DFT results

Formula, Space group, Case, Method, Result
yttrium oxide iodide (YOI), -, 2D form, PBEsol, lattice constant a 3.892 Å; separation of the outermost nuclei along the surface normal 5.940 Å
NaPt3B, P6/mmm, "substitutional Ga impurity at the Pt site, 1/18 substitution", r2SCAN, lattice constant a 5.534 Å; cell length c 5.538 Å; average bond length at the dopant site (2 nearest neighbors) 2.406 Å; ΔV/V (per-atom volumes) 0.225 %